Computed values

Task: estimate the r2SCAN meta-GGA result for the (11-20) surface of hafnium niobium vanadium nitride HfNb₂VN₄ (P3m1) (7.4 Å thick) (remark: doubtful).
Answer: surface energy 2.41 J/m^2

Task: estimate the PET-OMat-S (machine-learned potential) result for Nb6Cr2Sn (Imm2).
Answer: shear sound speed (polycrystalline) 2.111 km s⁻¹ and θD from the mean sound velocity 275.0 K